DFT results

Compound & System & Functional & Remark & net charge on the attacked P by Bader partitioning [e] & Bader charge of the leaving oxygen [e] & net Bader charge on the reacting molecule's S [e] & Transferred-H Bader charge [e] \\
\hline
borophosphosilicate glass with three B and two P to 14 Si (modelled as Si28B6P4O75) & reaction P-O + H2S → P-SH + H-O of one molecule with one P-O bond, at one 1.57 Å bond picked as typical, with the attacked P bonded to 4 O, and the leaving O to 1 P and 1 Si at an angle of 123° to the bond, in the product & r²SCAN+rVV10 & the glass is a bond-switching model & 3.31 & -1.47 & -0.36 & 0.67 \\